Calculated properties

Q: What does HSE give for interstitial O near the interface of amorphous Al2O3 on amorphous InGa3Zn2O8 (5.8 Å into the amorphous InGa3Zn2O8 from interface 1, bonded to 1 O at charge +2, bonded to 1 Ga + 2 In + 1 Zn at charge -2) (remark: one site in one model; shallow levels aren't counted; the defect moves or rebonds away from this site; its depth differs with its charge)?
A: The equilibrium charge state for E_F = E_VBM of a-InGa3Zn2O8 is 2 e and the stable charge q with the Fermi energy at the amorphous InGa3Zn2O8 conduction-band edge is -2 e.

Task: estimate the TASK result for V_O + 2 H near the a-HfO2/a-InGa3Zn2O8 interface (0.7 Å deep in a-InGa3Zn2O8, measured from interface 1) (remark: one site in one model; shallow levels aren't counted; the passivant doesn't stay bonded at the defect; includes a wider rearrangement of the stack).
Answer: equilibrium charge state for E_F = E_VBM of a-InGa3Zn2O8 4 e and stable charge q with the Fermi energy at the amorphous InGa3Zn2O8 conduction-band edge 2 e